r²SCAN predicts that Zr5AgHg2 [P-4m2] has a crystal density of 9.42 g/cm^3, a ΔE vs. competing phases of 96 meV/atom, a cohesion energy of 4.13 eV atom⁻¹ and a DOS at E_F of 0.75 per eV per atom.